* Ti4CrFe3 [P4/mmm, no. 123]: r²SCAN nearest neighbours (Ti–Fe) 2.55 Å, nearest neighbours (Ti–Cr) 2.63 Å
* Na2CdGeF8 [Cmmm, no. 65]: r²SCAN nearest neighbours (Ge–F) 1.79 Å, nearest neighbours (Cd–F) 2.05 Å, nearest neighbours (Na–F) 2.21 Å
* Mg3Ru3Ga2B [P-62m]: r²SCAN nearest neighbours (Ru–B) 2.30 Å, nearest neighbours (Mg–B) 2.53 Å, nearest neighbours (Ru–Ga) 2.60 Å
* Sc2Fe5SiB2 [Pbam, no. 55]: r²SCAN nearest neighbours (Fe–B) 2.12 Å, nearest neighbours (Fe–Si) 2.44 Å, nearest neighbours (Sc–B) 2.57 Å
* YSc2Zn3 [P4/mmm, no. 123]: r²SCAN nearest neighbours (Sc–Zn) 2.88 Å, nearest neighbours (Y–Zn) 3.08 Å
* β′-TaRu: r²SCAN nearest neighbours (Ta–Ru) 2.74 Å
* ordered Ba1.5Sr0.5Au [C2/m, no. 12]: r2SCAN+rVV10 nearest neighbours (Sr–Au) 3.15 Å, nearest neighbours (Ba–Au) 3.20 Å
* Ti3MnRu2Al3 [P-62m, no. 189]: r²SCAN nearest neighbours (Ti–Mn) 2.44 Å, nearest neighbours (Ti–Ru) 2.62 Å, nearest neighbours (Mn–Al) 2.68 Å
* BaBe2AsP [I4mm, no. 107]: r²SCAN nearest neighbours (Be–P) 2.26 Å, nearest neighbours (Be–As) 2.32 Å, nearest neighbours (Ba–P) 3.33 Å
* C15H20N2O [Cc]: r2SCAN+rVV10 nearest neighbours (H–O) 1.03 Å, nearest neighbours (C–H) 1.08 Å, nearest neighbours (C–O) 1.32 Å, nearest neighbours (C–N) 1.34 Å, nearest neighbours (C–C) 1.38 Å
* TiIrPtZn [I-4m2, no. 119]: r²SCAN nearest neighbours (Ir–Zn) 2.68 Å, nearest neighbours (Ti–Ir) 2.68 Å, nearest neighbours (Ti–Pt) 2.68 Å
* YPdPtAu [Pmmm, no. 47]: r²SCAN nearest neighbours (Pt–Au) 2.90 Å, nearest neighbours (Y–Pd) 2.90 Å
* Cm6IrCl11 [C2/m, no. 12]: r2SCAN+rVV10 nearest neighbours (Cm–Ir) 2.54 Å, nearest neighbours (Cm–Cl) 2.78 Å
* YAg2Al2 [I4/mmm, no. 139]: r²SCAN nearest neighbours (Ag–Al) 2.59 Å, nearest neighbours (Y–Ag) 3.24 Å
* Ag5AsS5 [C2/m]: r²SCAN nearest neighbours (Ag–S) 2.45 Å, nearest neighbours (As–S) 2.52 Å
* Ba3TaAs4 [Pnma]: r2SCAN+rVV10 nearest neighbours (Ta–As) 2.41 Å, nearest neighbours (Ba–As) 3.23 Å